## NiAgCu2 [R-3m]
EAM (force field) results
bulk modulus: 115 GPa

## Na2TaNbO6 [R3]
DFT-PBE results
bulk modulus: 113 GPa

## wurtzite InP [P63mc]
DFT-r2SCAN results
bulk modulus: 69 GPa
experimental value: InP (F-43m): bulk modulus 72.5 GPa

## KTiHf2O6 [Fm-3m]
DFT-PBE results
bulk modulus: 158 GPa

## NaBiO2 [R-3m]
MACE-MPA-0 (machine-learned potential) results
bulk modulus: 61 GPa

## Te2MoO9 [Cmmm]
MACE-MPA-0 (machine-learned potential) results
bulk modulus: 132 GPa

## CdHgZn2S4 [P1], ordered P1 structure with 58% unlike-atom pairs
PET-OMat-S (machine-learned potential) results
bulk modulus: 59 GPa

## In2Ga3BSb6 [Pmm2]
PET-OMat-S (machine-learned potential) results
bulk modulus: 45 GPa

## Sc2InAlN4 [R-3m]
DFT-PBEsol results
bulk modulus: 213 GPa

## copper
vdW-DF results
bulk modulus: 126 GPa
experimental value: bulk modulus 140 GPa (293 K, soft)

## CoCuAl2 [Fm-3m]
MACE-MPA-0 (machine-learned potential) results
bulk modulus: 166 GPa

## ScGeSbTe4 [Cmme]
SevenNet-0 (machine-learned potential) results
bulk modulus: 39 GPa

## Cs2SbNbO6 [P4/mmm]
DFT-PBE results
bulk modulus: 116 GPa

## Ti8Si5Ge3 [P2/m]
PET-MAD-S 1.6 (machine-learned potential) results
bulk modulus: 124 GPa

## ordered Sn0.625Si0.375 [P3m1]
MACE-MPA-0 (machine-learned potential) results
bulk modulus: 53 GPa

## TaNb3N4 [Pmm2]
PET-MAD-S 1.6 (machine-learned potential) results
bulk modulus: 239 GPa

## Pd3AgSn [R3m]
DFT-PBE results
bulk modulus: 101 GPa

## ordered MoSe0.25Te1.75 [P3m1]
DFT (LDA) results
bulk modulus: 45 GPa

## ZrIr4Hg [F-43m]
PET-OMat-S (machine-learned potential) results
bulk modulus: 223 GPa

## Y4AsO4Cl [C2/m]
SevenNet-l3i5 (machine-learned potential) results
bulk modulus: 72 GPa

## NaZrS2 [R3m]
DFT-PBE results
bulk modulus: 60 GPa

## YGaAl2N4 [P3m1]
PET-OMat-S (machine-learned potential) results
remark: doubtful: the cell is unstable against strain in DFT
bulk modulus: 147 GPa

## ScIn3Ga2As6 [Cm]
PET-OMAD-S+D3(BJ) (machine-learned potential) results
bulk modulus: 60 GPa

## rock-salt zirconium carbide [Fm-3m]
PET-OMat-S (machine-learned potential) results
bulk modulus: 218 GPa
experimental value: bulk modulus 220 GPa (single crystal, 298 K)

## ordered Si3.5Ge1.5C2 [R3m]
PET-MAD-S 1.6 (machine-learned potential) results
bulk modulus: 125 GPa

## Nb [Im-3m]
GFN1-xTB (tight binding) results
bulk modulus: 101 GPa
experimental value: bulk modulus 170.2 GPa (bcc)

## β′-TiNi2Al
DFT-PBEsol results
bulk modulus: 180 GPa

## B2 LuIr [Pm-3m]
DFT-r2SCAN results
bulk modulus: 164 GPa

## Al3P2As [Pmm2]
GFN1-xTB (tight binding) results
bulk modulus: 70 GPa

## InBeAs [P63/mmc]
PET-MAD-S 1.6 (machine-learned potential) results
bulk modulus: 38 GPa

## B2 AuMg [Pm-3m]
BLYP results
bulk modulus: 85 GPa

## WGe2SiO8 [Cmm2]
PET-OMat-S (machine-learned potential) results
bulk modulus: 228 GPa